Calculated properties

Y3MgAl (space group P4_2nm) by r²SCAN -> bulk modulus K 51 GPa
Na5YO4(011) slab (space group Immm) by r²SCAN (remark: may be polar) -> E_surf 0.73 J m⁻²
NaSi2N3 (space group Cmc2_1) by AMSET (on HSE06's bands) -> electron mobility in the photodiode 264.2 cm²/Vs, μ_p in the photodiode 26.2 cm²/Vs
Bi2OSe2 (space group P4/nmm), temperature: 300, mass of: Se, mass: 32.1 by Boltzmann equation in r2SCAN+rVV10, with Se's mass set to 32.1 -> phonon MFP at 50% κ_L accumulation at 300 K from the r2SCAN BTE with the atomic mass of one element modified 8.4 nm
Tl4PbSe3 (space group I4/mcm) by r2SCAN+rVV10 -> magnetization M 0.00 Bohr magnetons per atom
MgFeGaO4 (space group Imma) by r2SCAN+U -> largest local moment 4.03 μ_B, μ_0M 0.00 T, energy of the lowest non-ferromagnetic order relative to the ferromagnetic state -10 meV per magnetic atom
BaSn3S4 (space group Pm) by r²SCAN -> magnetization M 0.00 Bohr magnetons per atom
ZnGaAlTe4 (space group I-4) by HSE -> calculated VBM–CBM gap 1.87 eV